crystal	case	method	remark	result
reaction Ti(N(CH3)2)* → Ti* + N(CH3)2* on Si-terminated C54-TiSi2(111)	-	rev-vdW-DF2	this method missed its lab check; the saddle has no imaginary mode on a rigid slab; the surface itself rearranges	transition-state energy relative to the adsorbed reactant 1.19 eV
AlHF2* → AlHF* + F* on Al/Ni-terminated NiAl(110)	-	RPBE//rev-vdW-DF2	-	transition-state energy relative to the adsorbed reactant 0.83 eV; ETS − E(gas-phase reactant) -0.49 eV
reaction (Cp)* → cyclo[CCHCHCHCH]* + H* on Si-terminated TiSi(210) (axes b < c < a)	-	optB88-vdW//rev-vdW-DF2	the same calculation in rev-vdW-DF2 missed its lab check	transition-state energy relative to the adsorbed reactant 1.56 eV
reaction ring-C6* → chain-C6* on Al/Sc-terminated Al3Sc(111)	chain-C6: a chain of bare carbon atoms, ring-C6: a ring of bare carbon atoms	r²SCAN+rVV10//rev-vdW-DF2	the same calculation in rev-vdW-DF2 missed its lab check	transition-state energy relative to the adsorbed reactant 1.44 eV
loss of one F atom from adsorbed SiFN(CH3)2 to the surface, forming SiN(CH3)2* and F*, on Si-terminated Mo3Si(110)	-	optB88-vdW//rev-vdW-DF2	the same calculation in rev-vdW-DF2 missed its lab check	transition-state energy relative to the adsorbed reactant 0.88 eV
*HCN → *CN + *H over Ru(0001)	-	rev-vdW-DF2	this method missed its lab check	transition-state energy relative to the adsorbed reactant 0.75 eV; ETS − E(gas-phase reactant) -1.29 eV
the reaction Ti(CH3CH(CH3)OH)(NH)* → Ti(NH)* + CH3CH(CH3)OH* on N/Ti-terminated TiN(100)	-	RPBE//rev-vdW-DF2	-	transition-state energy relative to the adsorbed reactant 0.76 eV
the reaction SiI2OC(CH3)(CHC(CH3)(O))* → acac* + SiI2* on Co/Si-terminated CoSi(100)	acac: acetylacetonate	r²SCAN+rVV10//rev-vdW-DF2	the same calculation in rev-vdW-DF2 missed its lab check; an adsorbate has partly split; the barrier may be too low, as DFT didn't follow the whole path; the slab's lower magnetic state isn't used	transition-state energy relative to the adsorbed reactant 0.69 eV
conversion of AlH(N(CH3)3) adsorbed on W(110) into surface-bound Al(N(CH3)3) and one hydrogen adatom	-	r²SCAN+rVV10//rev-vdW-DF2	the same calculation in rev-vdW-DF2 missed its lab check	transition-state energy relative to the adsorbed reactant 0.09 eV
cyclo[CH(CH3)CH2CH2CH2CH2]* + * → cyclo[C(CH3)CH2CH2CH2CH2]* + H* over Ir(211)	-	RPBE//rev-vdW-DF2	the reactant is unbound in this method, so this means little	transition-state energy relative to the adsorbed reactant 0.77 eV
reaction Co(EtCp)2* → Co(EtCp)* + (EtCp)* on Al/Co-terminated CoAl(110)	-	optB88-vdW//rev-vdW-DF2	the same calculation in rev-vdW-DF2 missed its lab check; DFT didn't follow the whole path	transition-state energy relative to the adsorbed reactant 1.13 eV; ETS − E(gas-phase reactant) -0.53 eV
CH3NH2* → CH2NH2* + H* on the N-terminated ε-TaN(10-11) surface	-	r²SCAN+rVV10//rev-vdW-DF2	the same calculation in rev-vdW-DF2 missed its lab check	transition-state energy relative to the adsorbed reactant 0.97 eV; ETS − E(gas-phase reactant) -1.07 eV
Cl–H bond scission in adsorbed HCl on Rh(111) with a Cl precoverage of 7.0 × 10^14 cm⁻²	supercell area of 1.01 nm²	RPBE//rev-vdW-DF2	-	transition-state energy relative to the adsorbed reactant 0.81 eV; transition-state energy relative to the separately adsorbed products 0.57 eV
loss of one H atom from adsorbed TaHI4 to the surface, forming TaI4* and H*, on Al-terminated Al3Ta(110)	-	r²SCAN+rVV10//rev-vdW-DF2	the same calculation in rev-vdW-DF2 missed its lab check	transition-state energy relative to the adsorbed reactant 0.54 eV
*Mo(NH)(OH)Cl2 → *Mo(NH)Cl2 + *OH on β-Mo2N(001) (Mo/N-terminated)	-	rev-vdW-DF2	this method missed its lab check; the program warned about an electronic state	transition-state energy relative to the adsorbed reactant 1.18 eV
the reaction CH2CCH* → CHCCH* + H* on Si-terminated PtSi(011) (axes b < a < c)	-	r²SCAN+rVV10//rev-vdW-DF2	the same calculation in rev-vdW-DF2 missed its lab check	transition-state energy relative to the adsorbed reactant 1.05 eV
*CH3C → *CH2C + *H over Mo(111)	-	r²SCAN+rVV10//rev-vdW-DF2	the same calculation in rev-vdW-DF2 missed its lab check	transition-state energy relative to the adsorbed reactant 0.34 eV
loss of one F atom from adsorbed SiF3CH3 to the surface, forming SiF2CH3* and F*, on Si-terminated NbSi2(10-12)	-	rev-vdW-DF2	this method missed its lab check	transition-state energy relative to the adsorbed reactant 0.83 eV; ETS − E(gas-phase reactant) 0.52 eV
*SiCl2CH3 → *SiClCH3 + *Cl over Co(0001)	-	RPBE//rev-vdW-DF2	-	transition-state energy relative to the adsorbed reactant 0.08 eV
CHCHCHC* → CCHCHC* + H* on Al/Ir-terminated IrAl(110)	-	RPBE//rev-vdW-DF2	-	transition-state energy relative to the adsorbed reactant 0.45 eV
loss of one H atom from adsorbed SiHN(CH3)2 to the surface, forming SiN(CH3)2* and H*, on Si-terminated Mo5Si3(110)	-	rev-vdW-DF2	this method missed its lab check	transition-state energy relative to the adsorbed reactant 0.49 eV
the reaction Rh(CH2CHCH2)3* → Rh(CH2CHCH2)2(CH2CHCH)* + H* on Al/Rh-terminated RhAl(110)	-	r²SCAN+rVV10//rev-vdW-DF2	the same calculation in rev-vdW-DF2 missed its lab check; the barrier may be too low, as DFT didn't follow the whole path	transition-state energy relative to the adsorbed reactant 0.59 eV; ETS − E(gas-phase reactant) -0.45 eV
reaction Ru(acac)(CO)* → Ru(CO)* + acac* on Al-terminated RuAl(100)	acac: acetylacetonate	RPBE//rev-vdW-DF2	the top lies below the separated reactants or products	transition-state energy relative to the adsorbed reactant -0.12 eV
the reaction SiH3SiH2SiH2* → SiH3SiH2* + SiH2* on Si-terminated NiSi2(111)	-	optB88-vdW//rev-vdW-DF2	the same calculation in rev-vdW-DF2 missed its lab check	transition-state energy relative to the adsorbed reactant 0.81 eV
CH3CH(CH3)NCHCHNH* → CH3CH(CH3)NCHCHN* + H* on Ni/Si-terminated NiSi(111)	-	RPBE//rev-vdW-DF2	the surface itself rearranges	transition-state energy relative to the adsorbed reactant 1.11 eV
elementary step cyclo[CH(SiCl3)CHCHCHCH]_ads → Cp_ads + SiCl3_ads at the silicon-terminated TaSi2(10-12) surface	-	RPBE//rev-vdW-DF2	-	transition-state energy relative to the adsorbed reactant 1.68 eV; ETS − E(gas-phase reactant) 1.74 eV
the reaction Cu(iPr-amd)* → Cu* + iPr-amd* on Al-terminated θ-CuAl2(001) precovered with 3.8 CH3 per nm²	1.83 nm² cell, iPr-amd: N,N'-diisopropylacetamidinate	RPBE//rev-vdW-DF2	the surface itself rearranges; the layer rearranges into a lower form than its reference; the search may have missed a lower arrangement of the layer	transition-state energy relative to the adsorbed reactant 1.08 eV; ETS − E(gas-phase reactant) -1.38 eV; transition-state energy relative to that on the clean surface, both referenced to the gas phase 0.72 eV
reaction C5H6* → C5H5* + H* on the Ni(111) surface	-	rev-vdW-DF2	this method missed its lab check	transition-state energy relative to the adsorbed reactant 0.26 eV; ETS − E(gas-phase reactant) -1.47 eV
the reaction cyclo[C(CH2CH3)(SiCl3)CHCHCHCH]* → cyclo[C(CH2CH3)(SiCl2)CHCHCHCH]* + Cl* on Si-terminated IrSi(011) (axes b < a < c)	-	r²SCAN+rVV10//rev-vdW-DF2	the same calculation in rev-vdW-DF2 missed its lab check	transition-state energy relative to the adsorbed reactant 2.11 eV; ETS − E(gas-phase reactant) -0.11 eV
Al(C2H5)Br2* → AlBr2* + C2H5* on Al-terminated γ-TiAl(110)	-	optB88-vdW//rev-vdW-DF2	the same calculation in rev-vdW-DF2 missed its lab check	transition-state energy relative to the adsorbed reactant 0.30 eV; ETS − E(gas-phase reactant) -1.58 eV
*NH2NH → *NHNH + *H over Cu(111)	-	RPBE//rev-vdW-DF2	-	transition-state energy relative to the adsorbed reactant 1.47 eV
the reaction Hf(N(CH3)2)(NH)* → Hf(NH)* + N(CH3)2* on Hf/N-terminated HfN(100)	-	optB88-vdW//rev-vdW-DF2	the same calculation in rev-vdW-DF2 missed its lab check; the program warned about an electronic state	transition-state energy relative to the adsorbed reactant 1.30 eV